{"formula": "Na6H4IBr", "sg": "C2/m", "xc": "optB88-vdW", "mh* (harmonic average over directions) [m₀]": 0.698}
{"formula": "Ba2AgSb", "sg": "R3m, No. 160", "xc": "LDA", "atomic volume [Å³ per atom]": 39}
{"formula": "Rb2AuCl", "sg": "P4/mmm", "xc": "BEEF-vdW", "remark": "without LO-TO splitting", "maximum zone-center phonon frequency (no LO-TO splitting) [1/cm]": 105}
{"formula": "MgMn2P2", "sg": "P-3m1", "xc": "r2SCAN", "remark": "doubtful", "formation energy per atom [eV/atom]": -0.5}
{"formula": "ZrTa3C4", "sg": "Pm-3m", "xc": "PET-OMAD-S (machine-learned potential)", "atomic volume [Å³ per atom]": 11}
{"formula": "Mg2Ir3Sb", "sg": "P-3m1, No. 164", "xc": "optPBE-vdW", "remark": "doubtful: the average over energy may be far from the value at the Fermi level itself, and can even change the other way", "D(E) averaged from about 0.2 eV below to about 0.2 eV above EF [states/eV per atom]": 0.509}
{"formula": "La2PdSn3", "sg": "Cm, No. 8", "xc": "PBEsol", "bulk modulus K [GPa]": 73}
{"formula": "Pd5SbGe", "sg": "P4/mmm, No. 123", "xc": "vdW-DF3-opt2", "D(E) averaged from about 0.2 eV below to about 0.2 eV above EF [states/eV per atom]": 0.381}
{"formula": "Ti3TaNi2", "sg": "Fmm2", "xc": "mBEEF", "remark": "doubtful: it includes the strain energy of another functional's geometry", "formation energy per atom [eV/atom]": -0.3}
{"formula": "Ca3SnSe4", "sg": "Cmmm", "xc": "HSE06", "theoretical band gap Eg [eV]": 2.4}
{"formula": "Ba3Hf3Sb2P4", "sg": "P-1, No. 2", "xc": "r2SCAN", "atomic volume [Å³ per atom]": 27}
{"formula": "CdZn3S3Te", "sg": "Cm", "case": "+1.5% uniaxial strain along [100]", "xc": "PET-OMAD-S (machine-learned potential)", "total energy per atom referenced to zero strain [meV atom⁻¹]": 1.141, "uniaxial stress (tension positive) [GPa]": 1.086}
{"formula": "Ru2Si", "sg": "P-62m", "xc": "PBEsol", "lowest zone-center optical phonon frequency (negative if imaginary) [1/cm]": 89.15}
{"formula": "rhombohedral ZnIn2S4", "sg": "R3m", "case": "+1% biaxial strain in the (0001) plane", "xc": "rVV10", "remark": "doubtful: the gap is so narrow that the bands may be crossed or inverted", "theoretical lowest direct bandgap [eV]": 0.076, "experiment": "unstrained ZnIn2S4 (R3m): band gap = 2.86 eV (300 K, direct, allowed, optical)"}
{"formula": "Ba2LaBiO6", "sg": "R-3, No. 148", "xc": "revTPSS", "theoretical lowest direct bandgap [eV]": 2.326, "experiment": "Ba2LaBiO6 (monoclinic double perovskite, C2/m): optical gap = 1.77 eV (powder, diffuse reflectance)"}
{"formula": "chalcopyrite AgInS2", "sg": "I-42d", "case": "+2% uniaxial strain along [100]", "xc": "SevenNet-0 (machine-learned potential)", "total energy per atom referenced to zero strain [meV atom⁻¹]": 0.733, "uniaxial stress (tension positive) [GPa]": 0.468}
{"formula": "YPt3B", "sg": "P4mm", "xc": "PBEsol", "remark": "without LO-TO splitting", "maximum zone-center phonon frequency (no LO-TO splitting) [1/cm]": 626}
{"formula": "Ba2CaSi6", "sg": "R-3, No. 148", "xc": "r2SCAN", "density ρ [g/cm³]": 3.661, "mean nearest-neighbour distance [angstrom]": 2.688, "cell parameter a [angstrom]": 6.918, "cell parameter along the c axis [angstrom]": 15.87, "mean separation ⟨d⟩ between barium and its 6 closest neighbors [angstrom]": 3.254, "mean separation ⟨d⟩ between calcium and its 6 closest neighbors [angstrom]": 3.172}
{"formula": "Sc2AlHg", "sg": "Fm-3m, No. 225", "xc": "LDA", "C44 [GPa]": 70.98, "Voigt-Reuss-Hill Poisson ratio ν_VRH": 0.349}
{"formula": "AlB", "sg": "R-3m, No. 166", "xc": "r²SCAN-L", "atomic volume [Å³ per atom]": 10}
{"formula": "HfNi2Cu", "sg": "P4/mmm, No. 123", "xc": "PBEsol", "atomic volume [Å³ per atom]": 13}
{"formula": "YIrPO", "sg": "P4/nmm", "xc": "PBEsol", "bulk modulus K [GPa]": 133}
{"formula": "RuRh2In2Ga", "sg": "I4/mmm, No. 139", "xc": "HSE06", "theoretical band gap Eg [eV]": 0.0}
{"formula": "AgSO4", "sg": "I-4, No. 82", "xc": "r2SCAN", "formation energy per atom [eV/atom]": -1.0}
{"formula": "Li3Ag3Sb2O8", "sg": "R3, No. 146", "xc": "MACE-MPA-0 (machine-learned potential)", "highest phonon frequency at q = 0 for the cell used in the calculation [1/cm]": 694.0}
{"formula": "NbW2S4Te2", "sg": "Cm, No. 8", "xc": "r²SCAN+D3(BJ)", "remark": "without LO-TO splitting", "maximum zone-center phonon frequency (no LO-TO splitting) [1/cm]": 396}
{"formula": "Li2YSbTe2Se2", "sg": "P2/m, No. 10", "xc": "PBEsol", "remark": "doubtful", "conduction-band effective mass [m₀]": 0.31}
{"formula": "Hf2Ti2CN3", "sg": "Pmmm, No. 47", "xc": "LDA", "D(E) averaged from about 0.2 eV below to about 0.2 eV above EF [states/eV per atom]": 0.341}
{"formula": "PdGeS4", "sg": "P2/m", "xc": "r²SCAN+rVV10", "theoretical band gap Eg [eV]": 0.4}
{"formula": "gupeiite (Fe3Si)", "case": "uniaxial [110] strain of -2.4%", "xc": "PBEsol+DMFT", "largest paramagnetic-state d-shell local moment at long times [μ_B]": 2.322, "instantaneous d-shell moment (maximum over sites) [μ_B]": 2.597}
{"formula": "Sr2YAgTe4", "sg": "P2/m, No. 10", "xc": "PBEsol", "remark": "doubtful: the gap is so narrow that the bands may be inverted", "mh* (harmonic average over directions) [m₀]": 0.375}
{"formula": "Cd5ZnSe3STe2", "sg": "Cm, No. 8", "xc": "r2SCAN", "formation energy per atom [eV/atom]": -0.7}